| crystal | case | method | remark | O K-edge absorption onset shift relative to the same atom without the defect [eV] | O K-edge NEXAFS centroid shift referenced to the same atom without the defect [eV] |
|---|---|---|---|---|---|
| InGaZnO4 in the amorphous state | O atom (of a hydroxyl; neighbours Zn at 2.00 Å (which has 4 O), Zn at 2.03 Å (4 O), Zn at 2.04 Å (4 O); H at 0.978 Å; 0.98 Å from the defect) at interstitial H (charge +1; as a hydroxyl; nearest metals Zn at 2.3 Å, Zn at 2.6 Å, Zn at 2.6 Å, Zn at 2.7 Å and Ga at 2.8 Å) | LAK with a full core hole on r2SCAN geometries | such values missed their lab check; a learned potential made the glass | 2.12 | 0.95 |